the first-order saddle point on the gas-phase ligand-exchange pathway from Rh(CH2CHCH2)3 + Zn(C2H5)2 to Rh(CH2CHCH2)2(C2H5) + Zn(CH2CHCH2)(C2H5) (reaction path with spin multiplicity 1) was studied in ωB97X-D3(BJ), where its Zn-C distance (forming bond) equals 2.44 Å and its Zn-C Mayer bond order (forming bond) equals 0.24.